{"compound": "LiAc4HgGe2", "space_group": "R-3m, no. 166", "method": "DFT (PBEsol)", "density of states within about 0.4 eV of the Fermi energy [states/eV per atom]": 0.847}
{"compound": "Sn2GeSiO8", "space_group": "Imm2", "method": "DFT (PBEsol)", "lattice constant a [Å]": 6.437, "b-axis lattice constant [Å]": 6.469, "lattice parameter c [Å]": 5.999, "ρ_calc [g/cc]": 6.196, "nearest-neighbor distance averaged over all atoms [Å]": 1.861, "mean Sn–neighbor distance (6 nearest neighbors) [Å]": 2.040}